{"compound": "rhombohedral BiSb3Te6", "space_group": "R-3m, no. 166", "method": "r2SCAN+rVV10 with HSE06 band edges", "p-type pinning energy E_pin(p) − E_VBM [eV]": -0.46, "n-type doping limit below the CBM [eV]": 0.12}
{"compound": "Cs3AlAs2", "space_group": "P21/c", "system": "(001) surface, ending in Cs over Cs and As", "method": "r2SCAN+rVV10", "γ_surf [J m⁻²]": 0.3}
{"compound": "BaSi0.75Ge0.25O3", "space_group": "P2_12_12_1, no. 19", "system": "random-alloy phase", "method": "r²SCAN", "mixing energy [meV atom⁻¹]": 2.3, "interaction parameter Ω [eV per shared site]": 0.061, "ρ_calc [g/cc]": 4.57, "volume expansion relative to Vegard's rule [%]": 0.1}
{"compound": "Sn3WO6", "space_group": "C2/c", "system": "(100) surface, ending in 0.5 Sn (out of Sn2O) over half a plane of O, half a plane of O, O, Sn1.5O (out of Sn2O) and SnW", "method": "r2SCAN+rVV10", "change in distance of the outermost Sn atoms from the slab midplane on relaxation [Å]": -0.18}
{"compound": "rhombohedral Gd3O6Y (21-34) surface", "space_group": "R-3, no. 148", "system": "GdO2-terminated, with Gd beneath, from the bulk band edges", "method": "HSE", "ionization potential [eV]": 5.8}
{"compound": "monoclinic Bi2O11Te4", "space_group": "P2_1/c, no. 14", "system": "Fe-for-Te substitution, site 4e at 0.04 0.16 0.25", "method": "r2SCAN with HSE06 band edges", "remark": "further charges may be stable", "300 K emission peak width (FWHM) for capture of a VBM hole by the -2 charge state [eV]": 0.60}
{"compound": "SnGeO4", "space_group": "Cmmm", "system": "(100) surface, ending in O over SnGeO2, from the bulk band edges", "method": "HSE", "ionization potential [eV]": 9.6}
{"compound": "Si2ON2", "space_group": "Cmc21", "system": "Sc on Si's site", "method": "HSE", "remark": "further charges may be stable", "transition level ε(0/−1) measured from the VBM [eV]": 0.82, "transition level ε(0/−1) measured down from the CBM [eV]": 5.77}